Calculated properties

According to r2SCAN on HSE06 geometries, Sc substituting for Si complexed with B substituting for Si in 4H-SiC (4H polytype, charge -1, spin 1/2, on the hexagonal site of Si and the quasi-cubic site of Si, about Cs symmetry, nucleus: C with 1 B at 1.74 Å and 3 Si at 1.89 Å, 2.71 Å from the atom with the most spin, mean of 2 alike) has a spin density integrated over the atom's Voronoi cell of 0.026 electrons.
According to HSE06, vanadium (V, which isn't a vacancy) on Ge's site in diamond-cubic Ge (space group Fd-3m) (at the measured lattice, charge -1, spin 1, about Td symmetry, nucleus: Ge with 4 Ge at 2.44 to 2.45 Å, 6.19 Å from the atom with the most spin, mean of 12 alike) has a spin density integrated over the atom's Voronoi cell of -0.005 electrons, a s-projected spin magnetization within the atom's PAW sphere of -0.001 electrons and an integrated p spin density inside the atomic PAW sphere of -0.002 electrons.
At the PBEsol on HSE06 geometries level, interstitial Co in zincblende Si0.5Ge0.5 (space group F-43m) (an ordered alloy, charge +1, spin 1, about Td symmetry, nucleus: Co with 4 Si at 2.45 to 2.46 Å and 6 Ge at 2.80 to 2.81 Å, part of the defect and with the most spin) shows a spin density integrated over the atom's Voronoi cell of 1.398 electrons.
According to PBEsol on HSE06 geometries, La substituting for Zr complexed with C substituting for O in baddeleyite (ZrO2) (charge 0, spin 1/2, on the O site with 4 Zr at a mean 2.21 Å, about C1 symmetry, nucleus: La with 6 O at 2.25 to 2.46 Å and 1 C at 2.57 Å, part of the defect, 2.57 Å from the atom with the most spin) has a spin density integrated over the atom's Voronoi cell of 0.033 electrons.
At the r2SCAN on HSE06 geometries level, a Ga-on-As antisite complexed with C substituting for As in GaAs (charge 0, spin 1/2, about Cs symmetry, nucleus: Ga with 3 Ga at 2.38 to 2.52 Å, part of the defect and with the most spin) (remark: probably depends on the cell's size) shows a spin density integrated over the atom's Voronoi cell of 0.220 electrons.
At the r2SCAN on HSE06 geometries level, Sc substituting for Si in β-Si3N4 (charge 0, spin 1/2, about Cs symmetry, nucleus: Sc with 4 N at 1.97 to 2.06 Å, part of the defect, 2.06 Å from the atom with the most spin) shows a spin density integrated over the atom's Voronoi cell of -0.008 electrons.
At the HSE06 level, Ca on Hf's site next to Nb on Hf's site in monoclinic HfO2 (space group P21/c) (charge -2, spin 1/2, about C1 symmetry, nucleus: Hf with 7 O at 2.06 to 2.26 Å, 3.44 Å from the atom with the most spin) shows a spin density integrated over the atom's Voronoi cell of 0.004 electrons and an atomic d spin population ρd (PAW sphere) of 0.003 electrons.
According to r2SCAN on HSE06 geometries, interstitial F complexed with S at a substitutional site in Si (charge 0, spin 1/2, about Cs symmetry, nucleus: Si with 1 S at 2.31 Å and 3 Si at 2.33 to 2.36 Å, with the most spin, mean of 2 alike) (remark: probably depends on the cell's size; sensitive to the k-mesh) has a spin density integrated over the atom's Voronoi cell of 0.068 electrons.
According to PBEsol on HSE06 geometries, Al on Y's site next to Si on Y's site in cubic Y2O3 (space group Ia-3) (charge 0, spin 1/2, on the Y site with 6 O at a mean 2.28 Å and the Y site with 6 O at a mean 2.28 Å, about C1 symmetry, nucleus: Si with 4 O at 1.66 to 1.69 Å, part of the defect, 3.81 Å from the atom with the most spin) (remark: this charge is never the stable one) has a spin density integrated over the atom's Voronoi cell of 0.005 electrons.
At the DD-PBE0 on HSE06 geometries level, Zr substituting for Al complexed with Y substituting for Al in AlN (charge -1, spin 1, about Cs symmetry, nucleus: Al with 4 N at 1.83 to 1.90 Å, 3.2 Å from the atom with the most spin, mean of 2 alike) (remark: sensitive to the k-mesh) shows a spin density integrated over the atom's Voronoi cell of 0.014 electrons.
At the r2SCAN on HSE06 geometries level, Ta substituting for Hf in ordered Hf0.5Zr0.5O2 (space group Pc) (polar orthorhombic phase, Hf and Zr in alternate (001) planes, charge -2, spin 1/2, about C1 symmetry, nucleus: Ta with 6 O at 2.06 to 2.36 Å, part of the defect and with the most spin) (remark: this charge is never the stable one) shows a spin density integrated over the atom's Voronoi cell of 0.572 electrons.
At the PBEsol on HSE06 geometries level, Hf substituting for Si complexed with B substituting for Si in alpha-quartz SiO2 (charge 0, spin 1/2, about C1 symmetry, nucleus: Si with 4 O at 1.60 to 1.62 Å, 3.35 Å from the atom with the most spin) shows a spin density integrated over the atom's Voronoi cell of 0.000 electrons.